Computed values

Co₇Zn (Fm3̄m, no. 225) / r2SCAN / mass density 8.90 g/cm³ / energy relative to competing phases 69 meV atom⁻¹ / cohesion energy 4.27 eV/atom / DOS at EF 0.90 per eV per atom
Y₂Ta₇Ru₃B₈ (Pmmm, no. 47) / PBE / mass density 11.92 g/cm³ / energy relative to competing phases 36 meV atom⁻¹ / cohesion energy 7.44 eV/atom / DOS at EF 0.29 per eV per atom